DFT results

At the MPB, on r²SCAN with the gap of HSE06 level, cubic Pb2ScTaO6 in Fm-3m shows a short-wavelength limit of anomalous group-velocity dispersion in a waveguide of 625 nm.
According to HSE06, ScSbSe$_3$ in R3m, no. 160 has a calculated bandgap energy of 1.24 eV.
According to linear response in r²SCAN, NbNi$_5$Cu$_2$ in I4/mmm, no. 139 has a r2SCAN electron-phonon coupling constant λ including any spin-orbit correction of 0.12.
At the r²SCAN with independent particles and HSE06's gap, where absorption reaches 1 per μm level, AsIO5 in Cc (gap: HSE06, wavelength: 589, thickness: 500) shows a threshold energy hν for an absorption coefficient of 1 per micron of 3.96 eV.
At the Boltzmann equation in PET-MAD, on a structure that the potential relaxed and DFT didn't level, MgSiN$_2$ (magnesium silicon nitride) in Pna2$_1$, no. 33 (temperature: 300) shows an average phonon thermal conductivity at 300 K from Boltzmann transport with an ML potential of 48.51 W/m-K, a lattice thermal conductivity along the most conductive direction at 300 K from the Boltzmann transport equation with a machine-learned potential of 49.62 W/m-K, a lattice thermal conductivity along the least conductive direction at 300 K (BTE, machine-learned potential) of 46.47 W/m-K, a MLIP-based Boltzmann-transport lattice thermal conductivity anisotropy (highest/lowest direction) at 300 K of 1.07, a mean phonon thermal conductivity κ$_{ph}$ at 300 K for isotopically pure material (Boltzmann transport, machine-learned force field) of 50.56 W/m-K and an average phonon broadening relative to mode frequency at 300 K from the BTE with a machine-learning force field of 0.46 %.
At the r²SCAN level, Sr$_4$Zn in I4/mmm, no. 139 shows a volume of 44.7 Å^3/atom.
At the r²SCAN level, hexagonal sodium phosphide shows a shear modulus G of 17 GPa and an E-modulus of 42 GPa.
According to r²SCAN, RuZn in P4/nmm has a v$_F$ (rms) of 3.99 10⁵ m/s, a Drude plasma frequency for E ∥ a of 3.45 eV, an unscreened plasma frequency along b of 3.45 eV and a plasma frequency ω$_p$ along c of 3.25 eV.